| Crystal | Symmetry | Method | Remark | net magnetization [μB per atom] | observed |
|---|---|---|---|---|---|
| rhombohedral PbGeO3 | R-3 | r²SCAN | - | 0.00 | - |
| hexagonal LiSr4BiTe3 | P6_3/mmc | r2SCAN+rVV10 | - | 0.00 | - |
| cubic Ir2BeSi | Fm-3m | BEEF-vdW | - | 0.00 | - |
| hexagonal Hf2TaWC4 | P6_3/mmc | PBEsol | - | 0.00 | - |
| triclinic Nd3Cu2Sc(SO4)4(TeO3)4 | P1 | r2SCAN+U | 4f moments left out | 0.00 | - |
| Sb4(AsN2)(N3)11 | P1 | r2SCAN+rVV10 | - | 0.00 | - |
| trigonal Ge4TeSe3 | P3m1 | r²SCAN | - | 0.00 | - |
| orthorhombic LaCo4Zn | Cmmm | r²SCAN | - | 0.00 | - |
| cubic Cu4Si | P2_13 | r²SCAN | - | 0.00 | - |
| triclinic KIn3Cr2VCl12 | P1 | r²SCAN | - | 0.16 | - |
| Hf3Zr3O10Se2 | P21/c | r2SCAN+rVV10 | - | 0.00 | - |
| orthorhombic Lu15Ga5Sn4 | Cmcm | r²SCAN | - | 0.00 | - |
| cubic Zr6Sn2C | Fm-3m | r²SCAN | - | 0.00 | - |
| tetragonal Pd4Cd3Al | P4/mmm | r²SCAN | - | 0.00 | - |
| tetragonal Hf2Os3Ga2 | I4/mmm | r²SCAN | - | 0.00 | - |
| rhombohedral ScTlB | R-3m | r²SCAN | - | 0.00 | - |
| SiO2 | Cmc21 | r2SCAN+rVV10 | - | 0.00 | - |
| trigonal RhAuSn2 | P-3m1 | r²SCAN | - | 0.00 | - |
| tetragonal NiPt | I4_1/amd | r²SCAN | - | 0.64 | NiPt (disordered, Fm-3m): saturation moment per atom = 0.25 μB (disordered, vibrating sample magnetometer) |
| Hf2Zn2N | P-1 | r²SCAN | - | 0.00 | - |
| tetragonal HgGaBS4 | I-4 | HSE06+D3 | - | 0.00 | - |
| rhombohedral TcSi15N32 | R-3 | PBE0 | the magnetic order is undecided | 0.06 | - |
| WSeS | R3m | r²SCAN | - | 0.00 | - |
| hexagonal Sr2ZnNiO5 | P-62m | r2SCAN+U | - | 0.00 | - |
| rhombohedral Tl2Hf4N3 | R-3m | r²SCAN | - | 0.00 | - |
| tetragonal LaAg2AlTe4 | I-42m | r²SCAN | - | 0.00 | - |
| cubic Tl12Ti5O16 | I-43m | r²SCAN | - | 0.00 | - |
| Cu2Si7O15 | P21 | r²SCAN | - | 0.00 | - |
| tetragonal CuAlTa4Te4 | P422 | r2SCAN+rVV10 | - | 0.00 | - |
| hexagonal GdIr3Sn2 | P6mm | r²SCAN | the magnetic order is undecided | 0.00 | - |
| Ca2Al2O5 | Ima2 | r²SCAN | - | 0.00 | - |
| tetragonal OsAl2 | I4/mmm | r2SCAN+rVV10 | - | 0.00 | - |